DFT results

PET-OMat-S+D3(BJ) (machine-learned potential) predicts that Li$_2$Ba$_2$PAs (P-6m2, hexagonal) has a cell volume per atom of 25.6 Å^3/atom. DFT (PBEsol) predicts that Sr$_5$CaO$_6$ (C2/m, monoclinic) has a directional harmonic mean hole mass ⟨1/m$_h$*⟩⁻¹ of 0.822 m_0, a polycrystalline shear modulus in the Voigt-Reuss-Hill approximation of 61.53 GPa, a Young's modulus E in the Hill approximation of 152.2 GPa, a ν (Hill average) of 0.237 and a longitudinal sound speed in the polycrystalline material of 6.041 km/s.